Computed values

Formula & System & Functional & Remark & C_Q (e²qQ/h) of ¹¹⁵In [MHz] \\
\hline
amorphous InGaZnO$_4$ & In atom (bonded to 6 O; 3.60 Å from the defect) at an O vacancy holding two H (charge +2; as one H on metal and a hydroxyl; the missing O was bonded to 2 Ga and 1 Zn; nearest metals Ga at 1.8 Å, Ga at 1.9 Å, Zn at 2.5 Å, Zn at 3.9 Å and Ga at 3.9 Å) & HSE06 on r²SCAN geometries & such values missed their lab check, which had only other elements; a learned potential made the glass & -130 \\